Computed values

We ran DFT (r2SCAN) on vanadium incorporated on the titanium sublattice (site 1 of 2) in Ti₂WHfO₈ in Pmm2 (sublattice concentration 1/4) and found that its mean density of states in a window of roughly ±0.4 eV centred on EF is 0.202 states/eV per atom, its near-EF spin polarization is 63.66 %, its total spin moment per cell is 4.946 μB and its largest atomic spin magnetic moment is 1.233 μB.
When neutral V_C (site 1 of 3) in AlTi₅SiC₃ in R3m (40-site supercell) is calculated with DFT-PBEsol, the mean density of states in a window of roughly ±0.4 eV centred on EF is 0.400 states/eV per atom.
We ran DFT-PBE on Ga₂InBP₄ in P3m1 and found that its mean density of states in a window of roughly ±0.4 eV centred on EF is 0.057 states/eV per atom.
We ran DFT-PBEsol on Mo_Nb in NbTaC₂ in P6̄m2 (sublattice concentration 1/8) and found that its mean density of states in a window of roughly ±0.4 eV centred on EF is 0.404 states/eV per atom.
We ran DFT (LDA) on Pb_Nb in MoNbZr₂N₄ in Pmm2 (sublattice concentration 1/4) and found that its mean density of states in a window of roughly ±0.4 eV centred on EF is 0.351 states/eV per atom.
We ran DFT (r2SCAN) on Ag_Au in Sn₂InAu in P4mm (25% Ag doping) (remark: doubtful) and found that its mean density of states in a window of roughly ±0.4 eV centred on EF is 0.398 states/eV per atom.
When Al_Si (next to 6 Ni, 1 Pt and 6 Si) in Ni₃PtSi₄ in R3 (6.25% Al doping) is calculated with DFT-PBEsol, the mean density of states in a window of roughly ±0.4 eV centred on EF is 0.386 states/eV per atom.
We ran DFT-PBEsol on a neutral Sn-on-Ge antisite (site 1 of 3) in SnGe in P3m1 (24-atom cell) and found that its mean density of states in a window of roughly ±0.4 eV centred on EF is 0.154 states/eV per atom.